Crystal  Case  Functional  Remark  Harmonic wavenumber [cm-1]
a-SiO$_{2}$ (4.1 OH/nm²)  band of the bend of OH bonded to Si (mixed with the motion of the slab's own bonds; the higher in wavenumber of 2 such; one mode per cell) at the reacting site before the step O-H* + SiH2I2 → O-SiH2I* + HI, 1.5 nm² cell  r²SCAN+rVV10  such values missed their lab check in r2SCAN+rVV10; one small patch, and a learned potential made the glass; less sure, as it couples to atoms that were held  868